Simulation summary

With hybrid DFT (HSE06), we obtain for W on Ga's site with added H near the interface of amorphous Al2O3 on β-Ga2O3(-201) (distance into β-Ga2O3 from interface 1: 0.3 Å) (remark: one site in one model; its depth differs with its charge; this method missed its lab check) an A_iso(183W) of the atom with the highest spin population, q = -3 of -153.1 MHz.
Calculations on a near-interface V_W in a-HfO2/1L WSe2 (3.2 Å deep in single-layer WSe2 (interface 2), Se-coordinated site, CN = 6) with HSE06+D3(BJ) (remark: one site in one model; the carrier is trapped on other atoms nearby; this method missed its lab check) yield an A_iso(183W) of the atom with the highest spin population, q = -4 of -19.5 MHz.